DFT results

Q: What does PBEsol give for the band of the O-H stretch of OH bonded to Hf (the highest in wavenumber of 3 such; one mode per cell) at the reacting site before the step Hf-O-H* + TiCl4 → Hf-O-TiCl3* + HCl (earlier: HfCl4 binds at O-H and loses Cl as HCl, then H2O replaces the grafted group's Cl with OH, releasing HCl (three times)) on OH-terminated α-cristobalite SiO2(101) with 4.9 single Si-OH groups per nm² (1.6 nm² cell)?
A: The mean length of the stretching bonds is 0.964 Å.